{"formula": "rhombohedral BaCa3Si8", "sg": "R32", "xc": "HISS", "atomic volume [Å3/atom]": 22.3}
{"formula": "tetragonal CdSe (cadmium(II) selenide)", "sg": "P42/mnm", "case": "applied [110]–[001] shear of +1.2%", "xc": "hybrid DFT (HSE06)", "lowest Γ-point phonon frequency excluding acoustic modes (imaginary reported as negative) [cm⁻¹]": 17.48}